Calculated properties

Hf at the Σ3 (110) twist grain boundary in bcc Mo (one solute atom per 0.84 nm²) was studied in RPBE (remark: only its sign in r2SCAN was checked against measurements), where its Rice-Wang ΔW_sep per solute, most favorable free-surface site on either side of the fracture (< 0 embrittling) equals -0.69 eV.

Within optB88-vdW//rev-vdW-DF2, the reaction Al(CH3)3* → Al(CH3)2* + CH3* on Al-terminated Al3Ti(110) precovered with 10.0 Cl per nm² (1.4 nm² cell) (remark: this method puts whole depositions too far uphill; the surface itself rearranges; the layer rearranges into a lower form than its reference; an adsorbed state may be short-lived; the layer has a lower arrangement that the search missed; may include a further rebuilding of the surface) is found to have a reaction energy at infinite separation of the adsorbed species of 0.04 eV.

An O atom (of a hydroxyl; neighbours Zn at 1.97 Å (which has 4 O), In at 2.14 Å (5 O), In at 2.55 Å (6 O); H at 0.974 Å; 0.97 Å from the defect) at interstitial H (charge +1; as a hydroxyl; nearest metals Zn at 2.3 Å, Ga at 2.6 Å, In at 2.6 Å, In at 2.7 Å and Ga at 2.9 Å) in amorphous In-Ga-Zn oxide (In:Ga:Zn = 2:3:1) was studied in DFT (r2SCAN) (remark: not checked against measurements; a learned potential made the glass; without the cell's charged background, about 0.2 eV higher per unit of positive charge; with the core hole its sign may differ), where its O 1s binding energy shift in the initial-state approximation, relative to the O mean in the pristine film equals 1.06 eV and its initial-state chemical shift of the O 1s XPS binding energy from the same atom's defect-free value equals 1.62 eV.

Within DD-PBE0 on HSE06 geometries, the magnesium-magnesium pair (Mg_B–Mg_B) in zinc-blende BN (charge -1, spin 1/2, about C2v symmetry, nucleus: N with 2 B at 1.46 Å and 2 Mg at 1.86 Å, with the most spin) is found to have an a_iso(¹⁴N) of 17.9 MHz, a dipolar hyperfine coupling T of ¹⁴N (A∥ = A_iso + 2T) of 29.9 MHz and a N↑ − N↓ in the atom's Voronoi cell of 0.544 electrons.

Within r²SCAN+rVV10, Hf0.5Zr0.5O2 in the polar orthorhombic (Pca2₁) phase with anion-site N (3.12%) and compensating vacancies on 1.56% of the O sites ((111) film at +2% biaxial strain, one quasi-random Hf16Zr16O61N2 cell) (remark: not checked against measurements) is found to have an εr^S (static, mean) of 25.3, an εzz^S (static, z along the film normal) of 23.5, a tr(ε∞)/3 of 4.96, a static dielectric tensor component ε11 at fixed strain, with 1 along the long axis a of 21.6, a static dielectric constant along b at fixed strain of 26.5 and a static dielectric tensor component ε33 at fixed strain, with 3 along the polar axis c of 27.8.

An O atom (bonded to 3 In at 1.99 to 2.16 Å) in a-InGaO (In:Ga = 2:1) (defect-free, quenched sample 5) was studied in HSE06 on r²SCAN geometries (remark: such values missed their lab check; a learned potential made the glass), where its ¹⁷O quadrupolar coupling constant C_Q equals 4.75 MHz.

Within rev-vdW-DF2//r²SCAN+rVV10, the removal of one surface atom as Ru(g) on I-covered Ru(10-10) at a coverage of 4.4 I atoms/nm², starting from the clean surface (0.92 nm² cell) (remark: not checked against measurements; an upper bound; r2SCAN+rVV10's magnetism here may be an artefact) is found to have a ΔE_rem (minimum over sites found, any ligands supplied by the surface) of 8.33 eV.

an O vacancy near the interface of ZrO2/SiO2 on Si(001) (2.8 Å into the amorphous ZrO2 from interface 3, the second interface of SiO2 with ZrO2, at a site bonded to 4 Zr) was studied in hybrid DFT (HSE06) (remark: one site in one model; a metastable level; this method missed its lab check), where its unrelaxed charge transition level (+1 → 0, initial-state geometry) with respect to the valence band top of Si equals 1.27 eV, its lattice relaxation energy following the vertical +1 → 0 transition equals 0.90 eV and its mass-weighted displacement ΔQ between charge states +1 and 0 equals 3.2 amu^½ Å.

Within r²SCAN on r²SCAN+rVV10 geometries, a C atom (in CH3O; bonded to 3 H and O) of the adsorbed product of the step MeOH → OMe* + H* (MeOH dissociates at a bond to H) on bare Ge(100), with buckled dimers (p(2×2)) (coverage 0.78 per nm²) (remark: the product may have lower forms) is found to have a ground-state Bader charge of C of 0.49 e, a C Bader charge (core-hole state, incl. hole charge) of -0.58 e and an extra electrons in the adsorbate's Bader volumes with the core hole relative to the ground state (overestimate of charge transfer) of 0.22.

Within r²SCAN+rVV10, substoichiometric polar Pca2_1 HfO2 with uncompensated oxygen vacancies occupying 3.12% of the O sublattice ((111) film at +2% biaxial strain, Hf32O62 cell, uniform polarization reversal with the polar and spacer layers swapping roles) (remark: this method missed its lab check; another path to the same state is lower; real films switch at far lower fields) is found to have a homogeneous-switching coercive field from the path's steepest slope, forward of 16.1 MV/cm and a backward-switching intrinsic Ec, from the steepest gradient of the energy–polarization path of 13.2 MV/cm.

Within a mean-field microkinetic model on RPBE//rev-vdW-DF2 (worse than guessing on published processes), thermal ALD Mo2N from MoO2Cl2 + NH3 + H2 (in that order) on Mo/N-terminated β-Mo2N(001) (doses: 10 Pa for 2 s then 100 Pa for 10 s then 100 Pa for 10 s, with 5 s purges) (remark: this model missed its lab check; the model lacks some of a nitride's states, so a lack of growth may be false; saturation is unsure, as dense layers rebuild the surface; self-limited growth, off the film's composition) is found to have a net Mo growth per cycle at 400 °C of 0.23 atoms/nm² and a net N growth per cycle at 400 °C of 0.22 atoms/nm².

The carbon-gallium pair (C_i–Ga_Si) in 4H-SiC (P6_3mc, hexagonal) (4H polytype, charge 0, Cs symmetry) was studied in PBEsol at r²SCAN's lattice, where its C–C bond length at the defect equals 1.296 angstrom.

The reaction SiHCl* → SiH* + Cl* (decomposition of an adsorbed fragment; the group's Cl moves to a surface Si atom that is two bonds from its site) bridging the two atoms of one dimer (Si and Si) on otherwise clean 2×1 surface of fully strained Si0.5Ge0.5(001) on Si, in-plane strain −2.0% (2.36 nm² cell) was studied in r²SCAN+rVV10 (remark: this method missed its lab check on barriers; may be too high, as neighbouring dimers tilt alike at a saddle; one random arrangement of the alloy), where its activation energy barrier (Ea) equals 0.66 eV and its reverse activation energy equals 0.65 eV.

Al on Zr's site next to Ta on Zr's site in monoclinic ZrO2 (P21/c) (charge +1, spin 1/2, about C1 symmetry, nucleus: O with 1 Al at 2.07 Å and 2 Zr at 2.31 to 2.36 Å, with the most spin) was studied in hybrid DFT (HSE06) (remark: a lower, rearranged state exists), where its a_iso(¹⁷O) equals -49.9 MHz, its anisotropic part b of the ¹⁷O hyperfine interaction (A∥ = a_iso + 2b) equals -129 MHz, its ¹⁷O nuclear quadrupole coupling e²Qq/h equals -14.6 MHz, its ηQ equals 0.25, its N↑ − N↓ in the atom's Voronoi cell equals 0.889 electrons and its net s-electron spin within the atom's projector augmented-wave sphere equals 0.013 electrons.

A vacancy of O next to a vacancy of O in InGaZnO4 (P2/m) (Ga and Zn ordered in rows, charge +1, spin 1/2, on the O site with 3 In and 1 Zn at a mean 2.12 Å and the O site with 3 In and 1 Zn at a mean 2.12 Å, about C2h symmetry, nucleus: O with 1 Zn at 1.98 Å and 3 In at 2.15 to 2.17 Å, 3.91 Å from the atom with the most spin, mean of 4 alike) was studied in hybrid DFT (HSE06) (remark: this charge is never the stable one), where its a_iso(¹⁷O) equals -9.66 MHz, its anisotropic part b of the ¹⁷O hyperfine interaction (A∥ = a_iso + 2b) equals -1.68 MHz, its N↑ − N↓ in the atom's Voronoi cell equals 0.013 electrons, its net s-electron spin within the atom's projector augmented-wave sphere equals 0.001 electrons and its p-projected spin magnetization within the atom's PAW sphere equals 0.007 electrons.

A surface Ti atom (bonded to 7 Si, and to F of the adsorbate; 0.1 Å above the adsorbate-free surface's top heavy atom) beside reacted SF4 (split into S (on Si and Ti), 3 × F (on Ti) and F (on Si and Ti)) on bare C54-TiSi2(001) (coverage 0.64 per nm²) was studied in r²SCAN ΔSCF on r²SCAN+rVV10 geometries (remark: its lab check passed, but had no case like this; the thin slab distorts; the surface is metastable, as it has a lower form; its calibration, in a metal, may not carry over; other products may be lower), where its EB(Ti 2p3/2) (EF = 0, calibrated to one experimental line) equals 454.50 eV.